First-principles data

Li3UO4 (lithium uranium oxide) in P2/c by PBEsol → formation energy -2.54 eV/atom
intermetallic BaPdBi2 in Cmcm by PBEsol → formation energy -0.69 eV/atom
In6GaBi in P4/mmm by optPBE-vdW (remark: doubtful: it includes the strain energy of another functional's geometry) → formation energy 0.03 eV/atom
Nb2CSe2 in R-3m, started as C2/m by LDA (remark: doubtful: it includes the strain energy of another functional's geometry) → formation energy -0.85 eV/atom
intermetallic TaMo6Cr in Cm by r²SCAN+rVV10 (remark: doubtful: it includes the strain energy of another functional's geometry) → formation energy 0.02 eV/atom
intermetallic CuCo3Ni2 in Amm2 by PBEsol → formation energy 0.06 eV/atom
ordered Hf0.5Ti0.5CoB3 in C2/m by PBEsol → formation energy -0.78 eV/atom
intermetallic PbGa2 in I4/mmm by WC (remark: doubtful: it includes the strain energy of another functional's geometry) → formation energy 0.06 eV/atom
ZrFe2B4 (zirconium iron boride) in Immm by BEEF-vdW (remark: doubtful: it includes the strain energy of another functional's geometry) → formation energy -0.49 eV/atom
CsIBr in Cm by MACE-MPA-0 (machine-learned potential) → formation energy -1.32 eV/atom
In3Ga3Sb2As4 in P3m1 by vdW-DF2 → formation energy -0.16 eV/atom
Rb2LiNiF6 (rubidium lithium nickel fluoride) in Fm-3m, spins ferromagnetic by r2SCAN (remark: doubtful: it includes the strain energy of another functional's geometry) → formation energy -2.69 eV/atom
ordered Ga0.6Al0.4P0.8As0.2 in R3m by optPBE-vdW → formation energy -0.53 eV/atom
Pb2FeWO6 (lead iron tungsten oxide) in Fm-3m by r2SCAN → formation energy -1.76 eV/atom
ZrPdGe4 (zirconium palladium germanide) in P2/m by OFR2 (remark: doubtful: it includes the strain energy of another functional's geometry) → formation energy -0.08 eV/atom
SnMg2F6 (tin magnesium fluoride) in P-62m by r2SCAN → formation energy -3.20 eV/atom
intermetallic Pt7Ni in Fm-3m, spins ferromagnetic by PBEsol → formation energy -0.02 eV/atom
Nb3B4 (niobium boride) in Immm by RPA@r²SCAN → formation energy -0.82 eV/atom
Ag3I2ClBr6 in C2/m by r2SCAN → formation energy -0.37 eV/atom
Ba4CuAuAs2 (barium copper gold arsenide) in P4/mmm by rSCAN → formation energy -0.90 eV/atom
CdPb2SnTe3S in Pm by r2SCAN → formation energy -0.44 eV/atom
Na6PNbS8 in P-4m2 by r2SCAN → formation energy -1.15 eV/atom
ordered Sn0.5Ge0.5S0.5Se0.5 in P2/m by MS-B86bl → formation energy -0.18 eV/atom
CsMnVCl6 (cesium manganese vanadium chloride) in P312 by r2SCAN (remark: doubtful: it includes the strain energy of another functional's geometry) → formation energy -1.76 eV/atom
Sn5Ge10C in P3m1 by PBEsol → formation energy 0.28 eV/atom
Sb3S4 in R-3m by r²SCAN+D3(BJ) → formation energy -0.19 eV/atom
intermetallic Rh2Co2PtAl5 in C2/m by PET-OMat-S (machine-learned potential) → formation energy -0.84 eV/atom
VIn2AlO6 (vanadium indium aluminum oxide) in R3 by AM05 (remark: doubtful: it includes the strain energy of another functional's geometry) → formation energy -2.04 eV/atom
intermetallic Pd7Ag in Fm-3m by HSE06 → formation energy -0.02 eV/atom
SrGaAlSe4 (strontium gallium aluminum selenide) in P4/nbm by HSE06 → formation energy -1.32 eV/atom
Zr5C4 (zirconium carbide) in R-3m by rev-vdW-DF2 (remark: doubtful: it includes the strain energy of another functional's geometry) → formation energy -0.89 eV/atom
HfOs4Zn2Ge (hafnium osmium zinc germanide) in P4/mmm by r2SCAN → formation energy 0.01 eV/atom